Computed values

| Compound | Space group | Case | Theory | Remark | Result |
|---|---|---|---|---|---|
| tetragonal Pt4CoCuAl6 | #139 | under biaxial strain of +1% in the (001) plane, other dimensions fixed | r²SCAN | - | mean distance to the nearest neighbour 2.589 Å; shortest distance from Al to its first shell of neighbours 2.569 Å; longest distance from Al to its first shell of neighbours 3.078 Å |
| cubic Pb2CrWO6 | #225 | +1.6% strain along the [110] axis, no transverse cell relaxation | r²SCAN | - | mean distance to the nearest neighbour 2.137 Å; shortest distance from O to its first shell of neighbours 1.961 Å; longest distance from O to its first shell of neighbours 2.010 Å |
| monoclinic W2N3Br3 | #6 | in the unit cell of W2N3I3 | r2SCAN+rVV10 | - | mean distance to the nearest neighbour 2.216 Å; mean distance from the Br site to its first shell of neighbours 3.118 Å |
| CsCl-type ZnO | - | - | r²SCAN | doubtful | mean distance to the nearest neighbour 2.296 Å |
| inverse Heusler Fe2CoSi | #216 | under biaxial strain of +3% in the (001) plane, other dimensions fixed | GGA-PBEsol | - | mean distance to the nearest neighbour 2.444 Å; shortest distance from Co to its first shell of neighbours 2.444 Å; longest distance from Co to its first shell of neighbours 2.444 Å |
| orthorhombic MgCd3Se3Te | #25 | under biaxial strain of +1% in the (001) plane, other dimensions fixed | r²SCAN | - | mean distance to the nearest neighbour 2.835 Å; shortest distance from Cd to its first shell of neighbours 2.846 Å; longest distance from Cd to its first shell of neighbours 3.002 Å |
| orthorhombic TaS2 | #42 | in the unit cell of TaSe2 | r2SCAN+D3(BJ) | - | mean distance to the nearest neighbour 2.500 Å; mean distance from the S site to its 3 nearest neighbours 2.504 Å |
| tetragonal ZrPd2Cu | #139 | under biaxial strain of -4.5% in the (110) plane, other dimensions fixed | r²SCAN | - | mean distance to the nearest neighbour 2.689 Å; shortest distance from Zr to its first shell of neighbours 2.689 Å; longest distance from Zr to its first shell of neighbours 2.816 Å |
| monoclinic CeY3Rh4P4 | #5 | under biaxial strain of +2% in the (001) plane, other dimensions fixed | r²SCAN | - | mean distance to the nearest neighbour 2.580 Å; shortest distance from Rh to its first shell of neighbours 2.348 Å; longest distance from Rh to its first shell of neighbours 2.398 Å |
| orthorhombic BaPd | #62 | in the unit cell of BaAu | GGA-PBEsol | - | mean distance to the nearest neighbour 3.039 Å; mean distance from the Pd site to its 9 nearest neighbours 3.278 Å |
| trigonal Hg2Zn2SeTe3 | #156 | in the unit cell of Pb2Zn2SeTe3 | r²SCAN | - | mean distance to the nearest neighbour 2.650 Å; mean distance from the Hg site to its 3 nearest neighbours 2.665 Å |
| orthorhombic Au5Co | #65 | in the unit cell of Ir5Co | GGA-PBEsol | - | mean distance to the nearest neighbour 2.633 Å; mean distance from the Au site to its 12 nearest neighbours 2.677 Å |
| triclinic ordered Hf0.25Zr0.75O2 | #1 | under biaxial strain of +1.5% in the (001) plane, other dimensions fixed | r²SCAN | - | mean distance to the nearest neighbour 2.081 Å; shortest distance from O to its first shell of neighbours 2.044 Å; longest distance from O to its first shell of neighbours 2.312 Å |
| HfTi2Cr2N5 | R3m | +2.4% biaxial strain in the (0001) plane, other dimensions held | r²SCAN | - | mean distance to the nearest neighbour 2.152 Å; shortest distance from Hf to its first shell of neighbours 2.218 Å; longest distance from Hf to its first shell of neighbours 2.220 Å |
| Cd3GeO4 | P1 | on the lattice of Hg3GeO4 | r²SCAN | - | mean distance to the nearest neighbour 1.909 Å |
| Cs2U2O7 | C2/m | +2.25% biaxial strain in the (001) plane, other dimensions held | r²SCAN | - | mean distance to the nearest neighbour 2.172 Å; shortest distance from O to its first shell of neighbours 1.844 Å; longest distance from O to its first shell of neighbours 2.352 Å |